| compound | space group | functional | VB1–VB2 splitting [eV] |
|---|---|---|---|
| PbTe | P63/mmc, no. 194 | r2SCAN+rVV10 | 0.00 |
| Ra2H2S | P-3m1, no. 164 | r2SCAN+rVV10 | 0.25 |
| monoclinic BaCO3 | - | r2SCAN meta-GGA | 0.25 |
| α-TeO2 | P41212, no. 92 | r2SCAN meta-GGA | 0.04 |
| C16H20S2 | C2221, no. 20 | r2SCAN+rVV10 | 0.00 |
| Li2ZrTeO6 | R3, no. 146 | r2SCAN meta-GGA | 0.01 |
| SrAs2O6 | P63/mcm, no. 193 | r2SCAN meta-GGA | 0.00 |
| NaLiTeCl6 | P-31c, no. 163 | r2SCAN+rVV10 | 0.00 |